At the GGA-PBEsol level, Y₂AgP₂O (C2/m, No. 12) shows a formation energy of -1.72 eV/atom.
According to r²SCAN, ScHfO (P4/nmm, No. 129) has a formation energy of -2.07 eV/atom.
At the rVV10 level, MoPtSe₄ (P6̄m2, No. 187) shows a formation energy of -0.21 eV/atom.
At the r²SCAN level, RuCoNi₂Si₈ (P4/mmm, No. 123) shows a formation energy of -0.38 eV/atom.
At the r²SCAN level, Zr2Sn (Cmmm) shows a formation energy of -0.50 eV/atom.
According to GGA-PBEsol, Sc₅Te (P4/mmm, No. 123) has a formation energy of -0.37 eV/atom.
According to GGA-PBEsol, Sc₃Co₂Ga (P4/mmm, No. 123) has a formation energy of -0.46 eV/atom.
According to r2SCAN+SOC, NbSiC₂ (R3m, No. 160) has a formation energy of 0.02 eV/atom.
At the r²SCAN level, In2Hf2O7 (C2/m) shows a formation energy of -2.73 eV/atom.
At the PET-OMat-S+D3(BJ) (machine-learned potential) level, CsBaIrH₆ (F4̄3m, No. 216) shows a formation energy of -0.51 eV/atom.
At the r²SCAN level, CdGaSbTe (R3m, No. 160) shows a formation energy of -0.36 eV/atom.
According to r²SCAN, ScGe₂SbSeS₄ (Cm, No. 8) has a formation energy of -0.73 eV/atom.